PBEsol predicts that ordered Zr0.25Ti0.75O2 (P2/m) ((010)-plane biaxial strain: -1%) has a strain-induced change in total energy of 2.514 meV atom⁻¹ and a half-trace of the in-plane stress tensor (compression negative) of -3.714 GPa.